First-principles data

Crystal & Symmetry & Case & Functional & Remark & Result \\
\hline
gaseous GaCl2(OtBu) & - & name: (tert-butoxo)dichlorogallium & G0W0@ωB97X-D3(BJ)//ωB97X-D3(BJ) & - & binding energy of occupied level 1, counted from the highest, with levels of like energy grouped 10.8 eV \\
hexagonal La2O3 & P-3m1 & Ge on La's site next to interstitial O, charge 0, spin 1/2, about C1 symmetry, nucleus: O with 1 Ge at 1.76 Å and 3 La at 2.55 to 3.11 Å, part of the defect, 2.19 Å from the atom with the most spin & r2SCAN on HSE06 geometries & this charge is never the stable one & eQV_zz/h at the ¹⁷O nucleus 6.11 MHz; spin-up minus spin-down electron count in the atom's Voronoi cell 0.398 electrons \\
TiN(111), with a full layer of O in the places of the next N, and H on one O in three & - & surface O atom (bonded to 3 Ti, and to Zn of the adsorbate; 0.1 Å below the adsorbate-free surface's top heavy atom; one of 3 alike) beside the adsorbed product of the step O-H* + ZnEt2 → O-ZnEt* + C2H6, coverage 1.08 per nm² & r2SCAN ΔSCF on r2SCAN+rVV10 geometries & its lab check passed, but had no case like this; an idealized termination; the product may have lower forms & O 1s binding energy (referenced to the Fermi level, calibrated to one measured line) 530.36 eV \\
reaction Ru(C6H6)(tmm)* → Ru(C6H6)* + tmm* on Ru(0001) precovered with 7.5 NH per nm² & - & 1.59 nm² cell, tmm: trimethylenemethane & r2SCAN+rVV10//rev-vdW-DF2 & the same calculation in rev-vdW-DF2 missed its lab check on clean surfaces' barriers; the layer has a lower arrangement that the search missed; the barrier may be too high, as the path starts above the reactants' lowest state; the clean surface's value is doubtful; it binds differently on the clean surface & transition-state energy relative to that on the clean surface, both referenced to the gas phase 1.11 eV \\
clean Al(111) single-crystal surface & - & ordered monolayer of the thiol C7H8S (R-SH → RS* + ½ H2, R = benzyl), 3.63 molecules/nm², 1 per cell & optB88-vdW on rev-vdW-DF2 geometries & this kind of calculation missed its lab check; such changes were mostly too negative; noisy by about 0.05 eV; a thicker slab binds a little more weakly & WF shift vs. uncoated substrate -0.66 eV \\
splitting of SiCl2SiCl3* into SiCl3* and SiCl2* on the Mo5Si3(110) surface with silicon as the outermost layer & - & - & optB88-vdW//rev-vdW-DF2 & not checked against measurements & ΔE_rxn (species adsorbed separately) -0.58 eV \\
a-GaZnO (Ga:Zn = 1:5) & - & O atom (bonded to 1 Ga and 2 Zn at 1.82 to 2.05 Å), quenched structure 5, no defects & LAK on r2SCAN geometries & such values missed their lab check; a learned potential made the glass & electric quadrupole coupling constant C_Q of the O-17 nucleus 5.11 MHz \\
Si3Ge (P-4m2) doped with gallium to 1.9×10²⁰ cm⁻³ (0.521% of the silicon sites) & - & ordered alloy host, neutral dopants in a periodic supercell, site with 2 Si and 2 Ge neighbors, lattice fixed at undoped r2SCAN values, C2v site, without spin-orbit coupling & r²SCAN & not checked against measurements; another form is close in energy, and other methods may prefer it & rms hole–defect scattering matrix element of the dopant multiplied by supercell volume Ω, for q = 0.40 Å⁻¹ at 0.08 eV from the valence band maximum 230 eV Å³ \\
few-layer WSe2 (N = 6) with AbA BcB AbA CaC BcB CaC stacking & - & anion positions in capital letters, lowest atomic plane first & LDA & not checked against measurements & difference in mean electrostatic potential at the atomic sites (layer 2 minus layer 1, counted from the bottom) -49.6 mV; difference in mean electrostatic potential at the atomic sites (layer 3 minus layer 2, counted from the bottom) 62.6 mV; difference in mean electrostatic potential at the atomic sites (layer 4 minus layer 3, counted from the bottom) 65.4 mV; difference in mean electrostatic potential at the atomic sites (layer 5 minus layer 4, counted from the bottom) 64.0 mV; difference in mean electrostatic potential at the atomic sites (layer 6 minus layer 5, counted from the bottom) -76.5 mV \\
Ir & Fm-3m & interstitial B at the 1/2⟨110⟩ 60° dislocation, Burgers vector 1/2⟨110⟩, line along ⟨110⟩, glide plane (111), one defect per 8.1 Å of line & GGA-PBEsol & - & lowest-energy site to core center distance 5.4 Å \\
the aqueous cleavage of the Si-O bond of SiH3-OSiH3 (a cluster model of hydrogen silsesquioxane) by OH⁻ & - & 3 further explicit waters, etchant at 1 mol/L, associative path & ωB97M-V/C-PCM//B3LYP-D4 & this method missed its lab check; the change with temperature is unreliable & log₁₀(k_TST/s⁻¹) per bond (80 °C, [etchant] = 1 M) 6.9 \\
corundum (Al2O3) & - & point defect Ir_Al, charge -3, spin 1/2, about C1 symmetry, nucleus: Al with 3 O at 1.79 to 1.81 Å, 2.34 Å from the atom with the most spin & DD-PBE0 on HSE06 geometries & this charge is never the stable one & spin-up minus spin-down electron count in the atom's Voronoi cell -0.007 electrons \\
diamond (C) & - & Va_C-B_C pair, spin-polarized, total moment 1 μB at charge state -2 and 0 μB at charge state -3 & HISS & the pair isn't bound at some charges; an unsure charge correction; such values missed their lab check & emission FWHM at 0 K for hole capture in charge state -3 0.30 eV \\
Na on 1L 1T-SnS2 (one adsorbed atom) & - & - & transition-state theory on rev-vdW-DF2 with r2SCAN+rVV10's prefactor & the same calculation in r2SCAN+rVV10 missed its lab check on barriers; only a scale, as the barrier is under 3 kT & single-path hopping rate in the most favourable direction at 250 °C 2.2e+11 s⁻¹; single-path hopping rate in the most favourable direction at 400 °C 3.8e+11 s⁻¹ \\
WBr5 + CH3CH(CH3)OH → W(CH3CH(CH3)O)Br4 + HBr (protonolysis, gas phase) & - & - & transition-state theory with Eckart tunneling on PW6B95-D3(BJ)//ωB97X-D3(BJ) & the same calculation in ωB97M-V missed its lab check on rates; overstated, as the saddle lies below the reactants; strong spin-orbit coupling is left out & common logarithm of the high-pressure limiting rate coefficient in cm³ molecule⁻¹ s⁻¹ at 100 °C -14.8; common logarithm of the high-pressure limiting rate coefficient in cm³ molecule⁻¹ s⁻¹ at 200 °C -15.1; common logarithm of the high-pressure limiting rate coefficient in cm³ molecule⁻¹ s⁻¹ at 300 °C -15.2; common logarithm of the high-pressure limiting rate coefficient in cm³ molecule⁻¹ s⁻¹ at 400 °C -15.3 \\
the gas-phase ligand exchange InCl3 + GeH4 → InHCl2 + GeH3Cl & - & - & ωB97X-D3(BJ) & - & ΔS‡(298 K, 1 bar) relative to separated reactants on the singlet surface -130.9 J/(mol K); ΔZPE‡ (singlet, relative to separated reactants) 3.1 kJ/mol \\